| formula | symmetry | experiment | method | formation energy [eV/atom] |
|---|---|---|---|---|
| LiBO2 | Pna21 | LiBO2 (P21/c): formation enthalpy = -1032.2 kJ/mol, or -2.6745 eV/atom (298.15 K) | r2SCAN+rVV10 | -2.60 |